| Compound | Space group | Case | Functional | Result |
|---|---|---|---|---|
| LiTi$_{2}$Ir$_{3}$(10$\bar{1}$1) surface | No. 164 | - | DFT-r2SCAN | surface energy 2.8 J/m² |
| Ta$_{3}$Ga$_{2}$N | No. 213 | Fe interstitial | DFT-r2SCAN | binding energy of one added Fe atom -3.83 eV; volume that one added Fe atom takes up 15.1 Å³; change of the cell's net moment with one Fe atom added 1.42 μB |
| Na$_{2}$Ti$_{2}$As$_{2}$O | No. 139 | - | DFT-r2SCAN | bulk modulus 67 GPa |
| GeSiTe$_{3}$ | No. 2 | - | r2SCAN+rVV10 | magnetic moment 0.0 μB per atom |
| TlNiS | No. 88 | - | r2SCAN+rVV10 | formation energy -0.3 eV per atom |
| BaMoN$_{2}$ | No. 129 | non-spin-polarized | DFT-r2SCAN | density 6.60 g/cm³; cohesive energy 4.94 eV/atom; states at Fermi level 0.958 per eV per atom |
| YbB$_{2}$ (ytterbium diboride) | No. 191 | - | DFT-r2SCAN | computed band gap 0.0 eV |
| Nb$_{2}$Au$_{3}$ | No. 139 | - | r2SCAN+rVV10 | density 14.97 g/cm³; energy above competing phases 38 meV/atom; cohesive energy 5.14 eV/atom; states at Fermi level 0.65 per eV per atom |
| RhIr$_{4}$(1 1 0) surface | No. 87 | - | DFT-r2SCAN | work function 4.8 eV |
| V$_{20}$PtSi$_{4}$C$_{7}$ | No. 35 | - | DFT-r2SCAN | density 6.56 g/cm³; energy above competing phases 131 meV/atom; cohesive energy 5.84 eV/atom; states at Fermi level 0.46 per eV per atom |
| Mg6GeO8 | Fm-3m | - | DFT-HSE06 | magnetic moment 0.0 μB per atom |
| Zr$_{6}$N$_{5}$ | No. 12 | He interstitial | DFT-r2SCAN | change of the cell's net moment with one He atom added 0.00 μB |